CdMnGeO4 (Imma), +1.2% biaxial strain in the (001) plane | MACE-MPA-0 (machine-learned potential) | elastic strain energy 1.603 meV atom⁻¹ | average in-plane normal stress (+ tensile, − compressive) 1.683 GPa